First-principles data

With optB88-vdW, we obtain for monoclinic Hf1 N3 Na1 Zr1 [C2/m] (remark: doubtful: it includes the strain energy of another functional's geometry) an energy of mixing from NaHf2N3 and NaZr2N3 in the P-3m1 structure of 1.629 meV/atom.